We ran PBEsol on MoTiN in Imma, no. 74 (remark: without LO-TO splitting) and found that its top optical phonon is 638 cm-1.
When Ag2TiSb in P4/mmm, no. 123 is calculated with PET-OMAD-S (machine-learned potential), the shear modulus (Hill average) is 39.87 GPa, the Young's modulus (Hill average) is 105.8 GPa, the elastic constant C11 is 143.3 GPa, the elastic constant C12 is 101.6 GPa, the elastic constant C13 is 75.26 GPa and the elastic constant C33 is 134.8 GPa.
We ran r2SCAN-L on WNb4CN4 in P-6m2, no. 187 and found that its density of states within about 0.2 eV of the Fermi level is 0.254 states/eV per atom.
When Al6HfY in P-6m2, no. 187 is calculated with PET-OMat-S (machine-learned potential), the elastic constant C44 is 63.33 GPa, the Poisson's ratio (Hill average) is 0.276, the longitudinal speed of sound in a polycrystal is 5.397 km/s, the transverse speed of sound in a polycrystal is 3.003 km/s and the elastic Debye temperature is 378.3 K.
When ordered GaAs0.6Sb0.4 in I-4m2, no. 119 is calculated with r²SCAN, the energy of formation is -0.34 eV/atom.
We ran r²SCAN on AuSrBaAs in F-43m, no. 216 and found that its volume is 29.8 Å³/atom.
We ran HSE06 on Y2ZnNi3 in R-3m and found that its theoretical band gap is 0.00 eV.
We ran PBEsol on Cu3Ag3O2 in P1 and found that its energy of formation is -0.11 eV/atom.